{"formula": "Cu2AgZn2Al2", "sg": "C2/m", "xc": "DFT-r2SCAN", "unscreened plasma energy of free electrons [eV]": 7.55, "least unscreened plasma energy over polarisations [eV]": 6.49, "lowest plasmon [eV]": 14.47, "plasmonic quality −ε1/ε2 at 633 nm": 1.0, "sunlight absorbed by an opaque piece [%]": 23, "daylight through a 10 nm film [%]": 20}